According to DFT-r2SCAN, feldspar-type SrGa₂Si₂O₈ has a density of 3.74 g/cm³, a formation energy ΔE_cp relative to the most competing phases of 19 meV atom⁻¹ and a cohesive energy per atom of 5.81 eV atom⁻¹.

At the DFT-r2SCAN level, orthorhombic TiWMnCo₃Ge₃ in Pmn2₁, no. 31 shows a density of 8.72 g/cm³, a formation energy ΔE_cp relative to the most competing phases of 91 meV atom⁻¹, a cohesive energy per atom of 4.88 eV atom⁻¹ and a Fermi-level density of states of 0.08 per eV per atom.